{"compound": "Zn₃CdHg₆S₂Te₈", "space_group": "Cm, monoclinic", "method": "GGA-PBEsol", "remark": "doubtful: the cell and its end members may not have kept one structure", "alloy formation enthalpy from the R3m parent compounds Cd₂Hg₃STe₄ and Zn₂Hg₃STe₄ [meV per atom]": -12.18}